Simulation summary

gaseous GaS, name: gallium monosulfide by B2GP-PLYP-D3(BJ)//ωB97X-D3(BJ) -> adiabatic electron affinity 2.69 eV
w-AlN, yttrium dopant on an aluminum site paired with the aluminum vacancy, net magnetization 2 μB (q = +1), 3 μB (q = 0), metastable geometry for q = 0 by DD-r2SCAN (remark: the same atoms are lower as another defect) -> mass-weighted displacement ΔQ between the charge states (+1/0) 2.16 amu^½ Å, largest displacement of an atom between the charge states (+1/0) 0.22 Å
a free-standing (110) film of 6 cation layers cut from tetragonal (P42/nmc) HfO2, indexed on a 3.6 × 3.6 × 5.2 Å cell, with 1 × (O replaced by NH) on each face per 26 Å² cell by r2SCAN+rVV10 (remark: not checked against measurements; the film left that phase as it relaxed, and what it became depends on the search) -> effective coordination number in cation layer 1 (counted from the surface, mean of both faces) 4.9, effective coordination number in cation layer 2 (counted from the surface, mean of both faces) 6.3, effective coordination number in cation layer 3 (counted from the surface, mean of both faces) 6.6
amorphous InGaZnO4 of low density (4.75 g/cm³), Ga atom (bonded to 4 O; 2.93 Å from the defect) at interstitial H (charge -1; as a hydroxyl; nearest metals In at 2.5 Å, Zn at 2.5 Å, In at 2.8 Å, Ga at 2.9 Å and In at 3.0 Å) by DFT-r2SCAN (remark: such values missed their lab check; a learned potential made the glass; metals trap two of the electrons, and in HSE06 such forms are almost never as stable as charge +1) -> quadrupole coupling C_Q of ⁷¹Ga 12.2 MHz, field-gradient asymmetry η 0.78
MgF2 surface with (110) orientation, vacancy left by removing a top Mg atom (originally bonded to 5 F) and 2 F, A = 1.58 nm² per surface cell by ωB97M-V//r2SCAN+rVV10 (remark: not checked against measurements) -> change in energy once the other metal atoms can change sites -1.03 eV
clean Si-Co-Si trilayer-terminated CoSi2(111), surface Co atom (bonded to 7 Si, and to Al of the adsorbate; 0.6 Å below the adsorbate-free surface's top heavy atom) beside reacted AlMe2(OiPr) (split into C4H10AlO (on Co and Si) and CH3 (on Si)), θ = 0.91 nm⁻² by RPBE ΔSCF on r2SCAN+rVV10 geometries (remark: its lab check passed, but had no case like this; its calibration, in a metal, may not carry over; other products may be lower) -> core-level Co 2p3/2 binding energy (from the Fermi level, calibrated to one measured line) 778.58 eV
the aqueous cleavage of the Ti-N bond of Ti(NH2)3-NHTi(NH2)3 (a cluster model of a nitrogen-rich nitride of Ti) by HO2⁻ (keeping its O-O bond), 3 further explicit waters, etchant at 1 mol/L, direct path with no adduct by B3LYP-D4/C-PCM (remark: this method missed its lab check; the metal has fewer neighbors than in many solids, so may react far more easily than its film; the metal may hold too few waters; ωB97M-V's barriers on metals are below measured ones; forms with a further bridge, which can be much lower, were left out) -> Gibbs energy rise at 25 °C (between the two points that set ωB97M-V's barrier) 46.5 kJ/mol
amorphous indium gallium zinc oxide with an atomic ratio of In:Ga:Zn = 1:1:2, O atom (bonded to 1 In and 3 Zn at 1.94 to 2.06 Å), undefected host, quenched structure no. 3 by DFT-r2SCAN (remark: such values missed their lab check; a learned potential made the glass; the sign means little, as η is near 1) -> quadrupole coupling C_Q of ¹⁷O 2.54 MHz, field-gradient asymmetry η 0.90
gas-phase reaction GaCl2(NHEt) → GaHCl2 + HN=CHMe by transition-state theory on CCSD(T)//PBE0-D3(BJ) (remark: not checked against measurements) -> log10 of the high-pressure rate constant in s⁻¹ (200 °C) -5.8, log10 of the high-pressure rate constant in s⁻¹ (300 °C) -2.5, log10 of the high-pressure rate constant in s⁻¹ (400 °C) -0.2
Si-I, substitutional selenium, minimum-energy configuration at every charge state by DFT-HSE06 -> relaxation volume (charge 0) 4.0 Å³, slope of the formation energy with tensile biaxial strain in the (001) plane (charge 0) -31 meV/%, slope of the formation energy with tensile strain under uniaxial stress along [110] (charge 0) -14 meV/%
F-43m SiGe host with carbon incorporated at 3.12% of the germanium lattice positions (7.3×10²⁰ cm⁻³), ordered alloy, neutral dopants in a periodic supercell, undoped r2SCAN lattice parameters, without SOC by DFT-r2SCAN (remark: not checked against measurements) -> dopant scattering potential for electrons (rms matrix element times cell volume, between states 0.57 Å⁻¹ apart and 0.04 eV from the band edge) 43 eV Å³
a-Al2O3 (7.2 OH/nm²), reaction C11H19O2* + H* → Hthd at a full inhibitor layer of 2,2,6,6-tetramethyl-3,5-heptanedione (enol) (bound by Hthd + OH* → C11H19O2* + H2O; 1.8 per nm²), slab cell with a surface area of 1.11 nm² by HSE06-D3(BJ)//r2SCAN+rVV10 (remark: r2SCAN+rVV10 missed its lab check on layers' densities and losses; one patch of a glass that a learned potential made; the slab has a lower form) -> reaction energy (to the adsorbed products) 1.38 eV, reaction energy (to the separated products) 2.77 eV, desorption energy of the gaseous product 1.40 eV